According to PBEsol on r2SCAN geometries, Mg impurity in TaSi2 (tantalum disilicide) (space group P6222, hexagonal) (rich limits set by the pure elements or spontaneous vacancies, ignoring other compounds) (remark: the same calculation in r2SCAN missed its lab check) has an equilibrium activation energy of diffusion by Si vacancies, from its most stable site (Ta-rich) of 2.33 eV and an equilibrium activation energy of diffusion by Si vacancies, from its most stable site (Si-rich) of 3.81 eV.

According to optB86b-vdW on r2SCAN geometries, dissolved Au in CoSi2 (space group Fm-3m) (rich limits set by the pure elements or spontaneous vacancies, ignoring other compounds) (remark: the same calculation in r2SCAN missed its lab check; this route is in doubt) has an equilibrium activation energy of diffusion by Si vacancies, from its most stable site (Co-rich) of 1.98 eV and an equilibrium activation energy of diffusion by Si vacancies, from its most stable site (Si-rich) of 4.11 eV.

At the optB86b-vdW on r2SCAN geometries level, Ge impurity in MoSi2 (molybdenum disilicide) (space group I4/mmm, tetragonal) (rich limits set by the pure elements or spontaneous vacancies, ignoring other compounds) (remark: the same calculation in r2SCAN missed its lab check; may not be converged with the cell's size; this route is in doubt) shows an equilibrium activation energy of diffusion by Si vacancies, from its most stable site (Mo-rich) of 2.04 eV and an equilibrium activation energy of diffusion by Si vacancies, from its most stable site (Si-rich) of 2.73 eV.